r2SCAN run on Mg2CoCu3O6 [Pm] (remark: doubtful: the cell and its end members may not have kept one structure) finished: energy of mixing from MgCu2O3 and MgCo2O3 in the Pmmn structure = -1.888 meV/atom
r²SCAN+D3(BJ) run on In₃Al₃PAs₅ [R3, No. 146], P_Al[0] (site 2 of 3), 24-atom cell, from the pure elements (remark: doubtful: it includes the strain energy of another functional's geometry) finished: formation energy = 2.9 eV
r²SCAN+SOC run on La₆BiAs₃Te₂ [P-1, No. 2], Lu_La (next to 3 As, 2 Bi and 1 Te), 1 in 18 (remark: doubtful: it includes the strain energy of another functional's geometry) finished: substitution energy = 0.8 eV
HISS run on Sn7ZnO8 [Amm2] finished: computed widest gap near the Fermi level = 1.426 eV, computed gap between filled and empty levels = 1.426 eV
PBEsol run on TiTaGe [I4/mmm] finished: density of states within about 0.4 eV of the Fermi level = 0.614 states/eV per atom
r2SCAN run on NiAg₂CuO₄ [P2/m, No. 10] finished: density of states within about 0.4 eV of the Fermi level = 0.321 states/eV per atom, spin polarisation near the Fermi level = 14.21 %, largest spin moment on one atom = 0.923 μB
HISS run on Ta₆Al₇ [R-3m, No. 166] finished: computed band gap = 0.0 eV
r2SCAN run on Zr3InC [Pm-3m] finished: density of states within about 0.4 eV of the Fermi level = 0.507 states/eV per atom
vdW-DF-cx run on Ba₂MnO₄(100) surface [I4/mmm, No. 139], 9.8 Å film (remark: not the ground state) finished: density of states within about 0.2 eV of the Fermi level = 0.332 states/eV per atom, spin polarisation near the Fermi level = 98.09 %, largest spin moment on one atom = 2.815 μB
HSE06 run on In3Al5PAs7 [R3m] finished: computed widest gap near the Fermi level = 1.413 eV, computed gap between filled and empty levels = 1.413 eV
r²SCAN+D3(BJ) run on CdSn₆ZnO₈ [Pm, No. 6], V_Sn[0] (site 6 of 6), 32-atom cell, from the pure elements finished: formation energy = 1.9 eV
rVV10 run on Sb₆SeTe₈ [C2/m, No. 12], freestanding sheet, 2 layers finished: cleavage energy = 0.4 J/m2
HISS run on MgMnF4 [C2/c], (010) surface, 10.8 Å film finished: largest spin moment on one atom = 4.467 μB
HSE06 run on Hf₅AgSn₃ [P6₃/mcm, No. 193], Zr_Hf (7-fold site), 1 in 20 finished: substitution energy = -0.4 eV
SevenNet-l3i5 (machine-learned potential) run on Ti₃Ir₂Pt [P4/mmm, No. 123] finished: elastic constant C44 = 78.14 GPa, Poisson's ratio (Hill average) = 0.381, longitudinal speed of sound in a polycrystal = 4.774 km/s, transverse speed of sound in a polycrystal = 2.096 km/s, elastic Debye temperature = 283.2 K
HSE06 run on HfTiO₄ [I4₁md, No. 109] finished: volume = 11 Å³/atom
PBEsol run on Rh₂Cd₅ [Pbam, No. 55] finished: density of states within about 0.4 eV of the Fermi level = 0.400 states/eV per atom
HSE06 run on ZrTi₂Pd₄Sb₄ [I-42m, No. 121] finished: computed band gap = 1.1 eV
MS-PBEl run on Zr₂CoNiSi₂ [Pmc2₁, No. 26] finished: density of states within about 0.4 eV of the Fermi level = 0.616 states/eV per atom
HSE06 run on SrPd2In [P63/mmc], (10-10) surface, 7.9 Å film (remark: doubtful: it includes the strain energy of another functional's geometry) finished: surface energy = 1.0 J/m2
HSE06+D3 run on Hf₂ZrS₅Te [P1, No. 1] finished: hole mass (harmonic mean over directions) = 0.370 m_e, energy of mixing from Hf3S5Te and Zr3S5Te in the R3 structure = 0.596 meV/atom
PBEsol run on SnGeTe₂, S_Te (5-fold site) in a sheet, 1 in 18 finished: substitution energy = -0.5 eV
PBEsol run on CeScSi [I4/mmm], (001) surface, 7.8 Å film finished: mean distance to the nearest neighbour = 2.915 Å, distance between the film's outermost nuclei = 5.468 Å, shortest distance between two atoms = 2.844 Å
rVV10 run on BaSr2Cu [R3m] finished: density of states within about 0.4 eV of the Fermi level = 1.056 states/eV per atom